DFT results

According to HSE06@PBE, zinc-blende GaN (F-43m) has a calculated band gap of 2.75 eV. Experimentally, it has a band gap of 3.23 eV (cubic, 300 K). According to PET-MAD-S 1.6 (machine-learned potential), Al2Ga4Sb3N3 (No. 6) has a formation energy of -0.32 eV/atom. According to GGA-PBEsol, WNbTa2O6 (No. 8) has a formation energy of -2.16 eV/atom. According to MACE-MPA-0 (machine-learned potential), substitutional copper on the cobalt site in CoSe (No. 164) (1 of 18 replaced) has a substitution energy of 0.07 eV. According to GGA-PBEsol, GaInSe2 (No. 31) (remark: doubtful) has a mean electronic relative permittivity of 13.84 and a long-wavelength refractive index (mean over directions) of 3.721. At the GGA-PBE level, zincblende InN shows a lattice constant a of 5.052 Å, a density of 6.637 g/cm³, a mean distance to the nearest neighbour of 2.187 Å and a mean distance from In to its 4 nearest neighbours of 2.187 Å. In experiments on InN (F-43m), a = 4.98 Å (cubic, 300 K) and the density is 6.97 g/cm³ (cubic, X-ray). According to DFT-LDA, SbVS4 (P-6m2) has a density of states within about 0.4 eV of the Fermi level of 0.563 states/eV per atom, a spin polarisation near the Fermi level of -14.25 % and a largest spin moment on one atom of 0.622 μB. At the GGA-PBEsol level, TiGeSi(100) (No. 43) (6.1 Å thick film) shows a density of states within about 0.2 eV of the Fermi level of 0.744 states/eV per atom. At the GGA-PBEsol level, TaNb2N5 (Cmc21) shows a mean distance from Nb to its 6 nearest neighbours of 2.081 Å. At the PBE+D3(BJ) level, an isolated sheet of Mo3WSeTe7 (No. 6) (thickness 1 layer) shows a cleavage energy of 0.59 J/m2. According to GGA-PBEsol, SnSi3(100) (No. 31) (10.1-Å-thick slab passivated with hydrogen) has an ionization energy of 4.60 eV. According to vdW-DF-cx, a neutral tin-site vacancy in SnCs2I6 double perovskite (relative to the pure elements, supercell of 36 atoms) (remark: doubtful: it includes the strain energy of another functional's geometry) has a formation energy of 5.05 eV. According to r²SCAN+rVV10, an isolated sheet of β-CdH2O2 (4-layer) has a height between the outermost atoms of 17.96 Å and a mean spacing of the layers of 4.601 Å. According to PW91, a (001) thin film of TeO2 (~9 Å thick, outermost Te replaced by Se) has an ionization energy of 6.17 eV. According to PET-MAD-S 1.6 (machine-learned potential), AlGaTi2 (No. 47) (remark: without LO-TO splitting) has a highest zone-center phonon frequency of 334 cm-1. According to vdW-DF, Co2NiSiGe(11-20) (No. 187) (5.7 Å thick film) has a work function of 4.72 eV.